Simulation summary

Within RPBE on r2SCAN geometries, Fe_i diffusion in Ta [Im-3m, no. 229] (remark: the same calculation in r2SCAN missed its lab check) is found to have an energy of the highest transition state relative to the substitutional impurity of 2.70 eV.
Within r²SCAN, Si_i diffusion in Hf [P63/mmc, no. 194] (remark: this method missed its lab check) is found to have an energy of the highest transition state relative to the substitutional impurity of 2.40 eV.